First-principles data

Ba2CaMnO6 in Fm-3m by PBEsol+DMFT → largest screened d-shell local moment in the paramagnetic phase 1.159 Bohr magnetons, largest equal-time local magnetic moment of any d shell 2.094 Bohr magnetons